Calculated properties

BaMoF6 [R-3, rhombohedral] by DFT-HSE06 => largest spin moment on one atom 1.738 μB
NaLiCuAs [Ama2, orthorhombic] by PET-MAD-S 1.6 (machine-learned potential) => transverse speed of sound in a polycrystal 2.131 km/s, elastic Debye temperature 268.4 K
(110)-oriented Heusler ScNi2Ga surface, 10.5 Å film by DFT-r2SCAN => work function 3.88 eV
orthorhombic LaTiO3 [Pnma, orthorhombic] by BEEF-vdW => density of states within about 0.4 eV of the Fermi level 0.512 states/eV per atom
CdInSbSe [R3m] by DFT-HSE06 => calculated widest gap near the Fermi level 0.403 eV, calculated gap between filled and empty levels 0.403 eV
(100)-oriented Sr2Ca2SbBiO surface [I4mm, tetragonal], 4.8 Å film by vdW-DF3-opt2 (remark: doubtful: it includes the strain energy of another functional's geometry) => surface energy 0.83 J/m²
(110)-oriented NbCu2Zn3 surface [P4/mmm, tetragonal], 6.0 Å film by GAM => work function 4.26 eV
NaCu2H2Se2O10 [C2/m, monoclinic], neutral O vacancy (site 2 of 4), 34-atom cell by DFT-r2SCAN => net spin moment of the cell 1.998 μB, largest spin moment on one atom 0.450 μB
HfZrTaS6 [P3m1, trigonal] by DFT-PBEsol => density of states within about 0.4 eV of the Fermi level 0.266 states/eV per atom
(100)-oriented MgNiSn2 surface [Cmmm, orthorhombic], 6.9 Å film by DFT-r2SCAN => surface energy 0.85 J/m²
(100)-oriented CaCoMnGe2 surface [I-4m2, tetragonal], 3.9 Å film by GAM => density of states within about 0.2 eV of the Fermi level 0.624 states/eV per atom, spin polarisation near the Fermi level -5.36 %, largest spin moment on one atom 3.694 μB
Mg3ScRu2Ir2Zn4 [Cm, monoclinic] by SOGGA (remark: doubtful: it includes the strain energy of another functional's geometry) => energy of mixing from Mg2RuIrZn2 and Sc2RuIrZn2 in the Amm2 structure -26.76 meV/atom
Y2Se2Te [Immm], (100) surface, 8.4 Å film by DFT-PBEsol => electron affinity 3.55 eV
(100)-oriented AuAsO4 surface [I-4, tetragonal], 9.0 Å film by r2SCAN+D3(BJ) => electron affinity 6.23 eV
La3Ir4P4 [Immm, orthorhombic], neutral N in an interstitial position, 33-atom cell, from the pure elements by r2SCAN+SOC (remark: doubtful: it includes the strain energy of another functional's geometry) => defect formation energy 0.42 eV
In5Ge, (010)-oriented slab, about 8 Å thick, with Ga for the outermost In by DFT (LDA) (remark: doubtful) => density of states within about 0.2 eV of the Fermi level 0.423 states/eV per atom